First-principles data

When zinc nitride (Zn4N) in Pm-3m is calculated with vdW-DF2, the atomic volume is 16.7 A^3/atom.

We ran SevenNet-l3i5 (machine-learned potential) on lithium calcium arsenide (LiCaAs) in P4/nmm (remark: doubtful: it relaxed to a cell whose proportions differ from the given one's by over 8%) and found that its atomic volume is 27.2 A^3/atom.